Computed values

crystal, case, theory, remark, initial-state O 1s binding-energy shift (relative to its element's mean in the defect-free film) [eV], initial-state O 1s binding-energy shift (relative to the same atom without the defect) [eV]
amorphous In-Zn oxide (In:Zn = 1:1), "O atom (bonded to 1 In and 3 Zn; 2.57 Å from the defect) at an O vacancy with one H 2.3 Å away (charge -1; as H on metal; the missing O was bonded to 1 In and 3 Zn; the metals nearest to the vacant site are In at 1.5 Å, Zn at 1.7 Å, Zn at 1.9 Å, Zn at 2.4 Å and Zn at 3.4 Å)", DFT-r2SCAN, "not checked against measurements; a learned potential made the glass; it may ionize in a larger cell; metals trap two of the electrons, and in HSE06 such forms are almost never as stable as charge +1; without the cell's charged background, about 0.2 eV higher per unit of positive charge; with the core hole its sign may differ", -0.07, 0.32
amorphous oxide of In and Ga in the atomic ratio 2:1, "O atom (bonded to 3 In and 1 Ga; 2.87 Å from the defect) at an O vacancy holding two H (charge 0; as two H on metals; the missing O was bonded to 2 In and 2 Ga; nearest metals In at 1.9 Å, Ga at 2.1 Å, In at 2.1 Å, Ga at 2.9 Å and Ga at 3.4 Å)", DFT-r2SCAN, not checked against measurements; a learned potential made the glass; includes a lasting rearrangement of the glass; with the core hole its sign may differ, -0.07, -0.22
amorphous oxide of In and Zn in the atomic ratio 1:5, "O atom (bonded to 1 In and 3 Zn; 2.92 Å from the defect) at an O vacancy holding one H (charge +1; as H on metal; the missing O was bonded to 4 Zn; nearest metals Zn at 1.9 Å, Zn at 2.0 Å, Zn at 2.1 Å, Zn at 2.1 Å and Zn at 3.5 Å)", DFT-r2SCAN, "not checked against measurements; a learned potential made the glass; without the cell's charged background, about 0.2 eV higher per unit of positive charge; with the core hole its sign may differ", -0.44, -0.02
amorphous oxide of In and Ga in the atomic ratio 3:1, "O atom (bonded to 4 In; 3.34 Å from the defect) at an O vacancy (charge +2; the missing O was bonded to 3 In and 1 Ga; nearest metals In at 2.1 Å, Ga at 2.4 Å, In at 2.5 Å, In at 2.7 Å and Ga at 3.3 Å)", DFT-r2SCAN, "not checked against measurements; a learned potential made the glass; without the cell's charged background, about 0.2 eV higher per unit of positive charge; with the core hole its sign may differ", -0.07, -0.23
"amorphous mixed oxide of indium, gallium and zinc in the atomic proportions 1:1:4", "O atom (bonded to 1 In, 1 Ga and 1 Zn; 3.12 Å from the defect) at interstitial H (charge -1; as H on metal; nearest metals Zn at 1.6 Å, Zn at 1.7 Å, Ga at 3.0 Å, Ga at 3.1 Å and Zn at 3.6 Å)", DFT-r2SCAN, "not checked against measurements; a learned potential made the glass; usually not the lowest form at this charge; without the cell's charged background, about 0.2 eV higher per unit of positive charge; with the core hole its sign may differ", 0.05, 0.27
"amorphous mixed oxide of indium, gallium and zinc in the atomic proportions 3:2:1", "O atom (bonded to 1 In, 1 Ga and 1 Zn; 2.62 Å from the defect) at interstitial H (charge -1; as H on metal; nearest metals In at 1.8 Å, Ga at 2.5 Å, Zn at 2.7 Å, In at 3.0 Å and Ga at 3.1 Å)", DFT-r2SCAN, "not checked against measurements; a learned potential made the glass; usually not the lowest form at this charge; without the cell's charged background, about 0.2 eV higher per unit of positive charge; with the core hole its sign may differ", -0.45, -0.08
amorphous oxide of Ga and Zn in the atomic ratio 5:1, "O atom (bonded to 3 Ga; 2.69 Å from the defect) at an O vacancy holding one H (charge -1; as H on metal; the missing O was bonded to 3 Ga; nearest metals Ga at 1.6 Å, Ga at 2.1 Å, Ga at 2.2 Å, Zn at 3.2 Å and Ga at 3.6 Å)", DFT-r2SCAN, "not checked against measurements; a learned potential made the glass; metals trap two of the electrons; without the cell's charged background, about 0.2 eV higher per unit of positive charge; with the core hole its sign may differ", 0.40, -0.11
"amorphous mixed oxide of indium, gallium and zinc in the atomic proportions 5:1:6", "O atom (of a hydroxyl; neighbours In at 2.09 Å (which has 6 O), Zn at 2.12 Å (4 O), In at 2.34 Å (5 O); H at 0.975 Å; 0.98 Å from the defect) at interstitial H (charge -1; as a hydroxyl; nearest metals Zn at 2.4 Å, In at 2.4 Å, Zn at 2.4 Å, In at 2.5 Å and Zn at 2.9 Å)", DFT-r2SCAN, "not checked against measurements; a learned potential made the glass; the structure isn't a minimum in HSE06; it may ionize in a larger cell; metals trap two of the electrons, and in HSE06 such forms are almost never as stable as charge +1; without the cell's charged background, about 0.2 eV higher per unit of positive charge; with the core hole its sign may differ", 0.76, 1.36